PBEsol ΔSCF on r2SCAN+rVV10 geometries run on hydroxylated wurtzite ZnO(0001), with 5.6 bridging OH per nm², surface Zn atom (bonded to 3 O, and to O of the adsorbate; 1.3 Å below the adsorbate-free surface's top heavy atom) beside the adsorbed product of the step O-ZnEt* + H2O2 → O-Zn(OEt)* + H2O (earlier: ZnEt2 binds at O-H and loses Et as C2H6), coverage 0.92 per nm² (remark: its lab check passed, but had no case like this; the slab has an unscreened polarization field; the slab's own field lowers the top's lines by roughly 0.2 eV against the substrate's; its calibration, in a metal, may not carry over; the product may have lower forms) finished: core-level Zn 2p3/2 binding energy (from the vacuum level of the adsorbate-free surface, calibrated to one measured line) = 1024.24 eV